First-principles data

Formula & Symmetry & Case & Functional & Result \\
\hline
CaNi₄Si₄ & #87 & (130) slab, no spin & DFT (r2SCAN) & surface energy σ 1.3 J/m2 \\
Pt3AgO & P4/nmm & - & DFT (r2SCAN) & magnetic moment 0.0 μB per atom \\
Ag₂ScSn & #62 & - & DFT (r2SCAN) & computed Eg 0.0 eV \\
B₃Ba₂BrO₉Sr₃ & #20 & - & DFT (r2SCAN) & ΔEf -3.0 eV atom⁻¹ \\
Ag₂O₄Y & #15 & - & DFT (r2SCAN) & ΔEf -1.5 eV atom⁻¹ \\
Ca₂PdSi & #26 & no spin & DFT (r2SCAN) & crystallographic density Dx 3.77 g/cc; energy of cohesion 3.92 eV atom⁻¹; electronic density of states at the Fermi level N(EF) 0.415 per eV per atom \\
Al₂Ge₂K₃Mn₅O₁₈ & #4 & - & r2SCAN+rVV10 & ΔEf -2.3 eV atom⁻¹ \\
Al₃MgO & #11 & - & DFT (r2SCAN) & magnetic moment 0.0 μB per atom \\
Fe₃O₁₀RbV₂ & #146 & - & r2SCAN+U & ΔEf -2.0 eV atom⁻¹ \\
Sn2Nb2O5 & P21 & - & r2SCAN+rVV10 & magnetic moment 0.0 μB per atom \\
Fe₃Ge₄Zn₃ & #229 & - & DFT (r2SCAN) & highest magnetic moment on any atom 2.40 Bohr magnetons; magnetic polarization J 0.00 T; Fermi-level spin polarization magnitude 0.00 %; magnetic energy difference ΔE = E_other − EFM (lowest-energy other order) -66 meV per magnetic atom \\
Mg4In5Ga3 & P-43m & - & DFT (r2SCAN) & crystallographic density Dx 5.17 g/cc; energy of cohesion 2.40 eV atom⁻¹; electronic density of states at the Fermi level N(EF) 0.221 per eV per atom \\